DFT results

Ti4AlCN2 [P-6m2] | MACE-MPA-0 (machine-learned potential) | energy of formation -1.1 eV/atom
HfTe5 [Cmcm] | PBEsol (remark: doubtful: it includes the strain energy of another functional's geometry) | energy of formation -0.4 eV/atom
VO (vanadium oxide) [#119] | BEEF-vdW | energy of formation -1.7 eV/atom; vs experiment: VO (NaCl type, Fm-3m): formation enthalpy -431 kJ/mol
intermetallic Be₅Fe [#216], in the ferromagnetic phase | LDA (remark: doubtful: it includes the strain energy of another functional's geometry) | energy of formation -0.1 eV/atom
intermetallic Co₁₅AgSn₄ [#123] | PET-OMat-S (machine-learned potential) | energy of formation 0.2 eV/atom
C₇H₃F₂N [#11] | LDA (remark: doubtful: it includes the strain energy of another functional's geometry) | energy of formation -0.3 eV/atom
TaWCo6 [Pmm2] | HSE06 (remark: doubtful: it includes the strain energy of another functional's geometry) | energy of formation 0.2 eV/atom
intermetallic ZrNbZn₆ [#65], ordered Cmmm structure | MACE-MPA-0 (machine-learned potential) | energy of formation -0.2 eV/atom
intermetallic Ag₅Cu₂Au [#1] | r2SCAN | energy of formation 0.0 eV/atom
La₂Sc₄Sb₂S [#8] | PBEsol | energy of formation -0.9 eV/atom
LaSc3As4 [Cmmm] | r2SCAN | energy of formation -1.6 eV/atom
Au2HgSiSSe3 [Cm] | HSE06 (remark: doubtful: it relaxed to a cell whose proportions differ from the given one's by over 8%) | energy of formation -0.2 eV/atom
intermetallic TiNbAl₆ [#12] | r2SCAN | energy of formation -0.5 eV/atom
C₈H₂₁NO₄Te [#2] | rVV10 | energy of formation -0.4 eV/atom
BeCdPb₂As₄ (beryllium cadmium lead arsenide) [#82] | HSE06 (remark: doubtful: it includes the strain energy of another functional's geometry) | energy of formation -0.1 eV/atom
K₂LiRhF₆ (potassium lithium rhodium fluoride) [#225] | PBEsol | energy of formation -2.4 eV/atom
C₁₈H₁₂Br₄ [#2] | r2SCAN+D3(BJ) | energy of formation 0.0 eV/atom
BaCaSnO4 [Cmc21] | GAM | energy of formation -2.1 eV/atom
intermetallic Co₂NiIn [#123] | PBEsol | energy of formation 0.1 eV/atom
Na₂CoS₂ (sodium cobalt sulfide) [#72] | optB88-vdW (remark: doubtful: it includes the strain energy of another functional's geometry) | energy of formation -0.9 eV/atom
AgAuB₂S₄ [#82] | RPA@r2SCAN | energy of formation -0.3 eV/atom
La₆P₂SbAs₃ [#8] | r2SCAN | energy of formation -1.8 eV/atom
intermetallic AgPd₄NiSn₂ [#38] | MACE-MPA-0 (machine-learned potential) | energy of formation -0.3 eV/atom
intermetallic HfScZn₄ [#186] | LDA (remark: doubtful: it includes the strain energy of another functional's geometry) | energy of formation -0.3 eV/atom
Hf₂OF₅ [#71] | LAK (remark: doubtful: it includes the strain energy of another functional's geometry) | energy of formation -3.9 eV/atom
Sr2LiAl7 [P-4m2] | r2SCAN | energy of formation -0.3 eV/atom
Ba₂SnO₂Te₂ [#11] | PBEsol | energy of formation -1.7 eV/atom
Y3Co2In4 [P-6] | r2SCAN+rVV10 | energy of formation -0.4 eV/atom
intermetallic BaSr₂Zn₄ [#71] | r2SCAN | energy of formation -0.2 eV/atom
ordered IrGe₀.₅Si₀.₅ [#129] | LDA | energy of formation -0.3 eV/atom
intermetallic MnFe₂Co₂ [#42] | PBEsol | energy of formation 0.1 eV/atom
RuPt6Ag3 [P3m1] | PBEsol | energy of formation 0.0 eV/atom